First-principles data

| Crystal | Symmetry | Method | Result |
|---|---|---|---|
| monoclinic Fe7Li5O12 | C2 | r²SCAN+U | highest magnetic moment on any atom 3.96 μ_B; magnetisation μ0M 0.69 T; energy of the lowest non-ferromagnetic order relative to the ferromagnetic state -61 meV per magnetic atom |
| cubic K2Te (potassium telluride) | Fm-3m | r²SCAN+rVV10 | bulk modulus 15 GPa |